First-principles data

- InSe in R-3, (11-20) surface: r2SCAN+rVV10 E<sub>vac</sub> − E<sub>VBM</sub> 4.90 eV
- Au2SnO4 in Amm2: r2SCAN+rVV10 formation energy from the elements -0.84 eV atom⁻¹
- LiZn2O2F in Cmc21: hybrid DFT (HSE06) theoretical electronic band gap 3.67 eV
- YSnVS5 in P21/m: r2SCAN+rVV10 volume 20.9 Å3/atom
- Ba2ScInSe5 in Cmc21: DFT (r2SCAN) volume 29.4 Å3/atom
- CsPbAsSe<sub>3</sub> in P2<sub>1</sub>3, #198: DFT (r2SCAN) theoretical lowest direct bandgap 1.64 eV, bandgap calculated with spin–orbit coupling (SOC) 1.26 eV
- Ti<sub>2</sub>Mn<sub>3</sub>Al in C2/m, #12, (010)-oriented surface: DFT (r2SCAN) surface formation energy 1.82 J/m2
- TiNbSe<sub>2</sub> in P6<sub>3</sub>/mmc, #194: vdW-DF3-opt2 theoretical electronic band gap 0.00 eV
- AgGaSiO<sub>5</sub> in P1, #1: DFT (r2SCAN) max. atomic moment 0.57 μ_B, spontaneous magnetization 0.00 T, magnitude of the spin polarization at the Fermi level 68 %, energy of the lowest non-ferromagnetic order relative to the ferromagnetic state -12 meV per magnetic atom
- Zr<sub>2</sub>FeSi<sub>2</sub> in P4/mbm, #127, double counting: fixed, bands: r2scan, kelvin: 600: r2SCAN+DMFT at 600 K with a fixed double counting, paramagnetic theoretical paramagnetic-phase band gap from dynamical mean-field theory 0.0 eV, maximum persistent local magnetic moment along one axis in the paramagnetic state (DMFT) 1.33 μ_B, maximum DMFT instantaneous local moment √⟨m_z²⟩ 2.06 μ_B
- hexagonal FeInO<sub>3</sub> in P6<sub>3</sub>/mmc, #194: DFT (r2SCAN) energy gain ΔE of the spin-spiral (SS) state vs. the lowest collinear state 7.9 meV per magnetic atom, spin-spiral twist rate q 720 ° per nm, modulation period of the spiral spin structure 5 Å, angular deviation δθ from collinearity for the nearest twisted spin pair in the magnetic spiral 60 deg
- Al<sub>7</sub>Te<sub>10</sub> in R32, #155, (02-21)-oriented surface: r2SCAN+rVV10 (remark: may be polar) surface formation energy 0.46 J/m2